Crystal & Space group & Method & Remark & Result \\
\hline
Mn2CoPt & #123 & RPA@PBEsol & doubtful: it includes the strain energy of another functional's geometry & ΔE_mix vs. Pm-3m Co3Pt and Pm-3m Mn3Pt 33.02 meV atom⁻¹ \\
Rb2HgGeSe4 & #121 & r2SCAN meta-GGA & - & CBM effective mass 0.48 m₀ \\